Computed values

[r2SCAN+rVV10] an antiparallel bilayer of MoGe2N4 with its upper layer shifted 5/6 of the cell's long diagonal from AbBcBbA AcCbCcA stacking, sites lettered from the bottom, anions in capitals, AbBcBbA BaAcAaB is at 1/3 (remark: not checked against measurements): energy relative to AbBcBbA BaAcAaB stacking = 77.33 meV per unit cell, interlayer spacing between the facing atomic planes = 3.175 Å
[rev-vdW-DF2] bilayer of MoSiGeN4 (N-Si-N-Mo-N-Ge-N from the bottom) on MoSi2N4 in AbBcBbA CbBaBbC stacking, stacking listed bottom to top, anions in uppercase, layers strained to a common in-plane lattice constant (remark: not checked against measurements): energy relative to AbBcBbA BaAcAaB stacking = 42.45 meV per unit cell, interlayer spacing between the facing atomic planes = 3.128 Å, electrostatic potential step (vacuum above minus below) = -572.5 mV, interlayer shear mode of rigid layers = 8.5 cm-1, interlayer breathing mode of rigid layers = 28.8 cm-1
[HSE06-D3(BJ) on r2SCAN+rVV10 geometries] bilayer of MoSiGeN4 (N-Si-N-Mo-N-Ge-N from the bottom) on WSi2N4 in AbBcBbA AcCbCcA stacking, stacking listed bottom to top, anions in uppercase, layers strained to a common in-plane lattice constant (remark: not checked against measurements; sensitive to the layer spacing, which this method didn't relax): energy relative to AbBcBbA BaAcAaB stacking = 122.81 meV per unit cell